Computed values

Cs2(N3)(OH) (Pnma) / HSE06 / theoretical bandgap energy: 5.3 eV